Computed values

SrCaAg$_2$Cl$_6$ in No. 146
functional: MACE-MPA-0 (machine-learned potential)
cell volume per atom: 28.0 Å3/atom